Calculated properties

PBEsol (partly with r2SCAN force constants) + T-matrix and Boltzmann transport gives La on In's site in bixbyite In2O3 (Ia-3) (C2-symmetric In site, charge +2, no free-carrier scattering, 1e20 defects/cm³) (remark: the same calculation in r2SCAN missed its lab check on dopants that give free carriers; the defect's scattering is probably a little low; rough, as an atom is too loosely held to be harmonic) a relative lowering of the 300 K lattice thermal conductivity of 43 % and an added lattice thermal resistivity Δ(1/κ$_L$) at 300 K of 58 m K/kW.